Li2InGaTe4 (space group I-4) was studied in HSEsol, where its calculated minimum direct band gap equals 2.47 eV, its mass density equals 4.82 g/cc and its ΔE vs. competing phases equals 1 meV/atom.
LiBO (space group Imma) was studied in GGA-PBE, where its mass density equals 2.46 g/cc, its ΔE vs. competing phases equals 585 meV/atom, its cohesive energy equals 4.85 eV per atom and its electronic density of states at the Fermi level N(E$_F$) equals 0.01 per eV per atom.